Calculated properties

| Crystal | Space group | Case | Theory | Remark | Result |
|---|---|---|---|---|---|
| Sn3Cd3Zn2O8 | P4mm | - | PBE+D3(BJ) | - | mean density of states in a window of roughly ±0.4 eV centred on E_F 0.187 states/eV per atom |
| RuCo2NiSi8 | Cm | +4.5% shear strain between [001] and [010] | PBEsol | - | mean density of states in a window of roughly ±0.4 eV centred on E_F 0.351 states/eV per atom; shear stress 2.839 GPa |
| RhRu11 | Pmm2 | - | RPBE | - | mean density of states in a window of roughly ±0.4 eV centred on E_F 0.908 states/eV per atom |
| IrTaO4 | Pmmm | - | SCAN | doubtful: the average over energy may be far from the value at the Fermi level itself, and can even change the other way | mean density of states in a window of roughly ±0.4 eV centred on E_F 0.344 states/eV per atom |
| Ga3Co | P4_2/mnm | uniaxial strain ∥ [001]: -0.5% | r²SCAN | doubtful: the average over energy may be far from the value at the Fermi level itself, and can even change the other way | mean density of states in a window of roughly ±0.4 eV centred on E_F 0.307 states/eV per atom |
| Ti8Mo4CN3 | P-3m1 | at 4 GPa | revPBE | - | mean density of states in a window of roughly ±0.4 eV centred on E_F 0.871 states/eV per atom |
| ReW2O9 | P4/mmm | - | LAK | - | mean density of states in a window of roughly ±0.4 eV centred on E_F 0.142 states/eV per atom |
| Al10MoW | P312 | at a pressure of 16 GPa | PW91 | - | mean density of states in a window of roughly ±0.4 eV centred on E_F 0.164 states/eV per atom |
| NbZrSi2O8 | P1 | - | rSCAN | doubtful | mean density of states in a window of roughly ±0.4 eV centred on E_F 0.339 states/eV per atom |
| GaIn6Sb7 | R3m | ε_biax = -1.6% in the (0001) plane | PBE | doubtful | mean density of states in a window of roughly ±0.4 eV centred on E_F 0.054 states/eV per atom |
| GeSi5C5Sn | P3m1 | under biaxial strain of +1% in the (0001) plane, other dimensions fixed | GFN1-xTB (tight binding) | - | mean density of states in a window of roughly ±0.4 eV centred on E_F 0.069 states/eV per atom; E(ε) − E(0) 3.280 meV per atom; mean in-plane normal stress in the tension-positive convention 3.885 GPa |
| ReWO6 | Cmmm | at the lattice parameters of WMoO6 | PBEsol | - | mean density of states in a window of roughly ±0.4 eV centred on E_F 0.216 states/eV per atom |
| manganese monoxide (MnO) | I-4m2 | ε_biax = +1.5% in the (001) plane | LDA | doubtful: the average over energy may be far from the value at the Fermi level itself, and can even change the other way | mean density of states in a window of roughly ±0.4 eV centred on E_F 0.097 states/eV per atom |
| LiNa5Se6 | P-62m | at a pressure of 6 GPa | optB86b-vdW | doubtful: the k-mesh, or the interpolation on it, may be too coarse | mean density of states in a window of roughly ±0.4 eV centred on E_F 0.298 states/eV per atom |
| Ni2Co3Si10 | Immm | under biaxial strain of +3% in the (001) plane, other dimensions fixed | LAK | - | mean density of states in a window of roughly ±0.4 eV centred on E_F 0.214 states/eV per atom |
| VTaO4 | I4_1md | at the lattice parameters of TaNbO4 | PBE | - | mean density of states in a window of roughly ±0.4 eV centred on E_F 0.335 states/eV per atom; spin polarization P close to the Fermi level 97.13 %; max. atomic spin moment m_s 2.053 μB |
| V2STe2 | P3m1 | ε_biax = -3.6% in the (0001) plane | r²SCAN | doubtful: the cells may be in different spin or electronic states, so their differences needn't come from the stated change | mean density of states in a window of roughly ±0.4 eV centred on E_F 0.551 states/eV per atom; max. atomic spin moment m_s 1.835 μB |
| Tl2VCS | P-6m2 | spins ferromagnetic | SCAN | - | mean density of states in a window of roughly ±0.4 eV centred on E_F 0.155 states/eV per atom; spin polarization P close to the Fermi level 30.44 % |
| Zr6BSnSi | P-6 | - | LDA | - | mean density of states in a window of roughly ±0.4 eV centred on E_F 0.756 states/eV per atom |
| W3MoTe8 | Pm | at 8 GPa | rSCAN | - | mean density of states in a window of roughly ±0.4 eV centred on E_F 0.275 states/eV per atom |
| HfZrCN | Pmm2 | - | PBE | - | mean density of states in a window of roughly ±0.4 eV centred on E_F 0.355 states/eV per atom |
| MoNbN2 | P321 | - | LDA | - | mean density of states in a window of roughly ±0.4 eV centred on E_F 0.533 states/eV per atom |
| Ni7PtGe7Si | Cm | ε_biax = +0.8% in the (001) plane | PBE | - | mean density of states in a window of roughly ±0.4 eV centred on E_F 0.317 states/eV per atom |
| Al3B3N4Sb2 | Cm | - | LDA | - | mean density of states in a window of roughly ±0.4 eV centred on E_F 0.104 states/eV per atom |